Formula & Symmetry & Theory & Remark & Mixing energy relative to Sc$_2$Pb and Mn$_2$Pb in the P63/mmc structure [meV atom⁻¹] \\
\hline
Pb$_2$MnSc$_3$ & No. 164 & r2SCAN meta-GGA & doubtful: the cell and its end members may not have kept one structure & -81.29 \\